First-principles data

| Crystal | Space group | System | Method | Result |
|---|---|---|---|---|
| monoclinic Mg₂CdZnO₄ | Pm, no. 6 | - | mBJ | electron band mass 0.40 m0 |
| orthorhombic TaNb₃O₈ | Pmmm, no. 47 | +0.5% biaxial strain in the (001) plane | DFT-PBEsol | electronic DOS in a window of about ±0.4 eV centered on the Fermi energy 0.472 states/eV per atom; elastic strain energy 0.914 meV atom⁻¹; mean in-plane stress (negative in compression) 2.920 GPa |
| trigonal TiW₅N₆ | P3̄1m, no. 162 | - | rev-vdW-DF2 | electronic DOS in a window of about ±0.4 eV centered on the Fermi energy 0.440 states/eV per atom |
| ThGeO4 | I41/a | - | DFT (LDA) | electron band mass 0.56 m0 |
| trigonal Ti₃Hf₅C₄ | P3m1, no. 156 | - | PET-OMat-S (machine-learned potential) | B0 136 GPa |
| orthorhombic V₃Cr₃Ga₂ | Pmm2, no. 25 | - | DFT-PBE | electronic DOS in a window of about ±0.2 eV centered on the Fermi energy 1.030 states/eV per atom |
| rhombohedral InGa₃O₆ | R3, no. 146 | - | DFT-PBEsol | electron band mass 0.20 m0 |
| rhombohedral Mg₂HfGeO₆ | R3, no. 146 | - | TASK | electron band mass 0.89 m0 |